Simulation summary

At the rev-vdW-DF2 level, H2O on O/Rh(211) at an O precoverage of 7.5 atoms/nm² (1.07 nm² of surface per periodic cell) (remark: this method missed its lab check on clean surfaces) shows an adsorbate binding energy (negative = attractive) of -0.57 eV and an adsorption energy penalty vs. the clean surface (positive = weaker binding) of 0.08 eV.